DFT results

| compound | system | functional | remark | piezoelectric charge constant d33 [pm/V] | piezoelectric charge constant d31 [pm/V] | piezoelectric charge constant d32 [pm/V] | piezoelectric charge constant d15 [pm/V] | piezoelectric charge constant d24 [pm/V] | d33,f (clamped film, along c) [pm/V] |
|---|---|---|---|---|---|---|---|---|---|
| polar orthorhombic (Pca21) ZrO2 with C on 1.56% of the anion sites and compensating vacancies on 1.56% of the O sites | stress-free, Zr32CO62 cell, single domain, axis 1 the long one and 3 along the polarization as counted from fluorite | HSE06 hybrid DFT | not checked against measurements | -0.7 | -3.5 | -2.2 | -2.6 | 9.7 | -2.27 |
| Gd–Si co-doped polar o-phase Hf0.5Zr0.5O2 (Pca2_1) with Gd on 6.25% and Si on 3.12% of cation sites, compensated by vacancies on 1.56% of O sites | fully relaxed, one Zr15Hf14Gd2SiO63 special quasirandom structure (SQS), single-domain, x_1 along the long axis and x_3 along P, with P referenced to fluorite | HSE06 hybrid DFT | not checked against measurements | -0.6 | -2.3 | -1.6 | -0.1 | 9.4 | -1.74 |
| polar orthorhombic (Pca21) Hf0.5Zr0.5O2 with Tb on 18.8% of the cation sites and compensating vacancies on 4.69% of the O sites | stress-free, one quasi-random Hf13Zr13Tb6O61 cell, single domain, axis 1 the long one and 3 along the polarization as counted from fluorite | GGA-PBEsol | not checked against measurements; the polar phase is strongly distorted; a more distorted form of the stress-free polar phase is lower | -1.0 | 3.8 | -1.9 | 2.0 | 10.9 | -0.65 |
| Pca2₁ HfO2 with Sc on 12.5% and W on 6.25% of the cation sites | fully relaxed, one Hf26Sc4W2O64 special quasirandom structure (SQS), single-domain, x_1 along the long axis and x_3 along P, with P referenced to fluorite | DFT-LDA | not checked against measurements | -2.6 | -3.0 | -2.0 | -3.0 | 7.4 | -4.14 |